Computed values

With r²SCAN, we obtain for the (101) orthorhombic Be6 Ni5 surface [Immm] (non-spin-polarized) a surface energy σ of 2.42 J m-2.
Calculations on the (0001) hexagonal C1 Pt1 V2 surface [P6_3/mmc] with r²SCAN yield a surface energy σ of 2.31 J m-2.
With r²SCAN, we obtain for the (10-12) trigonal B8 Ba24 Ir1 O24 Sb7 surface [P-3m1] a surface energy σ of 0.75 J m-2.
With r²SCAN, we obtain for the (001) orthorhombic PrScO3 surface a surface energy σ of 1.46 J m-2.
With r²SCAN, we obtain for the (221) surface of Ti2Pd5 [C2/c] a surface energy σ of 1.85 J m-2.
Calculations on the (1-11) triclinic Hf16 O48 Os1 Zn15 surface [P1] with r²SCAN (remark: perhaps lowered by a distortion) yield a surface energy σ of 1.61 J m-2.
With r²SCAN, we obtain for the (010) orthorhombic Cr1 O8 Sc1 Ta2 surface [Imm2] a surface energy σ of 0.94 J m-2.
Calculations on the (0001) surface of Ni3Ga2Al [P-6m2] (no spin) with r²SCAN yield a surface energy σ of 1.63 J m-2.